Q: What does r2SCAN give for tetragonal Sc3ZnGa2 in P4/mmm?
A: The a-axis lattice constant is 3.316 Å and the unit-cell parameter c is 10.12 Å.